Computed values

scalar-relativistic r2SCAN run on single gas-phase pair of neutral Co and Se atoms, lowest-energy electronic solution found, head-on encounter, energy as ECM (remark: not checked against measurements) finished: minimum approach distance at an energy of 300 eV = 0.787 Å, minimum approach distance at an energy of 1000 eV = 0.563 Å, minimum approach distance at an energy of 3000 eV = 0.3926 Å
PBEsol run on antipolar orthorhombic (Pbca) HfO2 with Sc on 3.12% of the cation sites and F on 1.56% of the anion sites, stress-free, one quasi-random Hf31ScO63F cell (remark: not checked against measurements) finished: ΔE relative to the polar Pca2_1 phase = -15.6 meV per formula unit
HSE06-D3(BJ)//r2SCAN+rVV10 with a CCSD(T) cluster correction run on fluorine-passivated Si(100)-2×1 surface with one fluorine atom on each dimer atom, etch step (*Si)2SiF2 + H2O(g) → (*Si)SiF2(OH) + *SiH (H2O breaking the Si-Si back bond; once the site has reacted with 1 F2), simulation cell of 1.18 nm² (remark: r2SCAN+rVV10 missed its lab check on barriers) finished: E_act (adsorbed reactants → TS) = 1.18 eV, transition-state energy relative to the separated reactants = 0.71 eV, reverse activation energy = 1.75 eV
PBE0-D3(BJ)//ωB97X-D3(BJ) run on the gas-phase dissociative ionization e⁻ + SeF5 → SeF4 + F⁺ + 2 e⁻ (remark: not checked against measurements) finished: thermodynamic threshold energy at 0 K = 18.73 eV